Simulation summary

Task: estimate the r2SCAN result for BiTiNbO6 (space group P-31c).
Answer: elastic stiffness C11 299 GPa, elastic stiffness C12 137 GPa, elastic stiffness C13 100 GPa, elastic stiffness C33 173 GPa, elastic stiffness C44 73.6 GPa and elastic stiffness C15 24.7 GPa